quaternary Heusler MnFeCoGa [F-43m] was studied in r2SCAN meta-GGA, where its electrons per atom (filled shells, Mn 3d) equals 5.7, its band centre from the Fermi level (filled shells, Mn 3d) equals -2.61 eV, its electrons per atom (filled shells, Fe 3d) equals 6.8, its band centre from the Fermi level (filled shells, Fe 3d) equals -2.65 eV, its electrons per atom (filled shells, Co 3d) equals 7.9 and its band centre from the Fermi level (filled shells, Co 3d) equals -2.10 eV.
Within r2SCAN meta-GGA, TiCrGe [Pnma] is found to have an electrons per atom (filled shells, Ge 4p) of 3.3 and a band centre from the Fermi level (filled shells, Ge 4p) of -3.30 eV.
Within r2SCAN meta-GGA, CaPd4As2 [Cmmm] is found to have an electrons per atom (filled shells, Pd 4d) of 9.4, a band centre from the Fermi level (filled shells, Pd 4d) of -2.98 eV, an electrons per atom (filled shells, As 4s) of 1.6, a band centre from the Fermi level (filled shells, As 4s) of -12.00 eV, an electrons per atom (filled shells, As 4p) of 3.7 and a band centre from the Fermi level (filled shells, As 4p) of -4.38 eV.
KLiTlBr₃ [P2₁/m] was studied in r2SCAN+rVV10, where its electrons per atom (filled shells, K 3p) equals 6.0, its band centre from the valence band top (filled shells, K 3p) equals -12.35 eV, its electrons per atom (filled shells, Tl 6s) equals 1.9, its band centre from the valence band top (filled shells, Tl 6s) equals -3.28 eV, its electrons per atom (filled shells, Tl 6p) equals 0.8 and its electrons per atom (filled shells, Br 4p) equals 5.6.
Within r2SCAN meta-GGA, Nb₅V₅Ge₆ [Amm2] is found to have an electrons per atom (filled shells, Nb 4d) of 4.3, a band centre from the Fermi level (filled shells, Nb 4d) of -2.34 eV, an electrons per atom (filled shells, V 3d) of 4.0, a band centre from the Fermi level (filled shells, V 3d) of -1.85 eV, an electrons per atom (filled shells, Ge 4s) of 1.3 and a band centre from the Fermi level (filled shells, Ge 4s) of -9.64 eV.
Within r2SCAN+rVV10, Rb2Tl2GeO4 [P21/m] is found to have an electrons per atom (filled shells, Rb 4p) of 5.9, a band centre from the valence band top (filled shells, Rb 4p) of -10.03 eV, an electrons per atom (filled shells, Tl 6s) of 1.6, a band centre from the valence band top (filled shells, Tl 6s) of -4.02 eV, an electrons per atom (filled shells, Tl 6p) of 0.9 and a band centre from the valence band top (filled shells, Tl 6p) of -2.89 eV.
Within r2SCAN meta-GGA, RbCeO(AsO₄) [C2/c] is found to have an electrons per atom (filled shells, Rb 4p) of 6.0, a band centre from the valence band top (filled shells, Rb 4p) of -8.33 eV, an electrons per atom (filled shells, Ce 5d) of 1.4, a band centre from the valence band top (filled shells, Ce 5d) of -2.61 eV, an electrons per atom (filled shells, Ce 4f) of 0.9 and a band centre from the valence band top (filled shells, Ce 4f) of -1.05 eV.
Within r2SCAN meta-GGA, Nb₆VRh [I4/mmm] is found to have an electrons per atom (filled shells, Nb 4d) of 4.2, a band centre from the Fermi level (filled shells, Nb 4d) of -2.01 eV, an electrons per atom (filled shells, V 3d) of 3.9, a band centre from the Fermi level (filled shells, V 3d) of -1.28 eV, an electrons per atom (filled shells, Rh 4d) of 8.1 and a band centre from the Fermi level (filled shells, Rh 4d) of -3.48 eV.